{"formula": "CsRbLi2Br4", "sg": "#38", "xc": "HSE06 hybrid DFT", "computed band gap [eV]": 5.55}
{"formula": "ZrO2", "sg": "#137", "xc": "PBE0", "computed band gap [eV]": 6.47, "measured": "band gap = 5.8 eV (tetragonal)"}
{"formula": "InGa2BSb4", "sg": "R3m", "xc": "HSE06 hybrid DFT", "computed band gap [eV]": 0.00}
{"formula": "Cd4HgSeTe4", "sg": "#82", "case": "+2.4% uniaxial strain along [110]", "xc": "r2SCAN0+SOC", "computed band gap [eV]": 1.73}
{"formula": "Li2PtGa", "sg": "#216", "xc": "HISS", "computed band gap [eV]": 0.00}
{"formula": "ScZrLiZn", "sg": "#99", "xc": "r2SCAN meta-GGA", "computed band gap [eV]": 0.00}
{"formula": "HfSi2GeO8", "sg": "Cmm2", "xc": "evGW0@r2SCAN", "computed band gap [eV]": 5.52}
{"formula": "Ba2CaO3", "sg": "#71", "xc": "WC", "computed band gap [eV]": 2.02}
{"formula": "Sr2ScNbO6", "sg": "#12", "xc": "SCAN0", "computed band gap [eV]": 5.64}
{"formula": "PtNi", "sg": "#166", "case": "+1% biaxial strain in the (11-20) plane, other dimensions held", "xc": "optB86b-vdW", "computed band gap [eV]": 0.00, "measured": "unstrained Pt0.5Ni0.5 (alloy, disordered fcc, Fm-3m): band gap = 0 eV (a metal, no gap)"}
{"formula": "TiIrPt", "sg": "P63/mmc", "xc": "HSE06 hybrid DFT", "computed band gap [eV]": 0.00}
{"formula": "Mg6CdZnO8", "sg": "#123", "xc": "DD-r2SCANH", "computed band gap [eV]": 4.48}
{"formula": "Cu2GaAlS4", "sg": "#121", "xc": "OFR2", "computed band gap [eV]": 1.04}
{"formula": "MgO", "sg": "#136", "xc": "evGW0@r2SCAN", "computed band gap [eV]": 6.22, "measured": "MgO (Fm-3m): band gap = 7.7 eV (direct, optical)"}
{"formula": "Sn3GeSi", "sg": "R3m", "case": "+1.8% shear strain between [1-100] and [0001]", "xc": "HISS", "computed band gap [eV]": 0.28}
{"formula": "MoRhNi", "sg": "#194", "case": "on the lattice of TaRhNi", "xc": "HSE06 hybrid DFT", "computed band gap [eV]": 0.00}